Simulation summary

Compound & Space group & System & Method & Remark & Result \\
\hline
Fr$_2$LuAgBr$_6$ & #225 & - & PET-MAD-S 1.6 (machine-learned potential) & - & volume 35.2 Å³ per atom \\
BaMgTiSe4 & P4/nbm & - & DFT-PBEsol & - & lowest optical phonon at the zone centre (negative if imaginary) 28.75 cm⁻¹; mean electronic relative permittivity 5.487; long-wavelength refractive index (mean over directions) 2.342; birefringence (extraordinary less ordinary index) -0.070 \\
TiNi$_2$ & #227 & uniaxial strain ε = +0.8% along [001] & EAM (force field) & - & lowest optical phonon at the zone centre (negative if imaginary) 82.80 cm⁻¹ \\
Mo$_2$CP & #194 & - & DFT-r2SCAN & - & density of states within about 0.2 eV of the Fermi level 0.708 states/eV per atom \\
YScSb & #129 & - & MACE-MPA-0 (machine-learned potential) & - & shear modulus (Hill average) 42.42 GPa; Young's modulus (Hill average) 106.1 GPa; elastic constant C11 108.5 GPa; elastic constant C12 60.87 GPa; elastic constant C13 39.03 GPa; elastic constant C33 142.1 GPa \\
Ag$_2$HgGeS$_2$Te$_2$ & #42 & - & HISS & doubtful & calculated smallest direct gap 0.945 eV \\
Pt5Ag3 & Cmmm & - & WC & - & density of states within about 0.2 eV of the Fermi level 0.865 states/eV per atom \\
HfCl$_4$ (hafnium tetrachloride) & #121 & - & GLLB-SC & - & calculated smallest direct gap 7.928 eV \\
Y$_2$Tl$_2$SSe$_3$ & #156 & - & DFT-PBEsol & - & lowest optical phonon at the zone centre (negative if imaginary) 34.94 cm⁻¹; mean electronic relative permittivity 8.400; long-wavelength refractive index (mean over directions) 2.898; birefringence (extraordinary less ordinary index) 0.149 \\
3R-NbS2 & R3m & - & optB88-vdW & - & lowest optical phonon at the zone centre (negative if imaginary) 206.6 cm⁻¹ \\
IrRh$_2$P$_3$I$_5$Cl & #8 & - & DFT (LDA) & - & volume 23.7 Å³ per atom \\
Cu$_3$Cd & #221 & in the unit cell of Au$_3$Cd & r2SCAN+rVV10+SOC & - & density of states within about 0.2 eV of the Fermi level 0.334 states/eV per atom \\